DFT results

ordered Zr₃Mo₀.₅W₀.₅N₆ [Cm, no. 8]
functional: SCAN+rVV10
remark: doubtful: it includes the strain energy of another functional's geometry
excess enthalpy over a mechanical mixture of Cmc21 Zr₃WN₆ and Cmc21 Zr₃MoN₆: 0.060 meV per atom